Within DFT-PBEsol, an O(B) center in W2B [I4/mcm] (12.5% O substitution) is found to have a density of states within about 0.4 eV of the Fermi level of 0.612 states/eV per atom. Within DFT (LDA), a 2D sheet of WMo2Se4Te2 [Cm] (1L) (remark: doubtful) is found to have an ionization potential of 5.7 eV.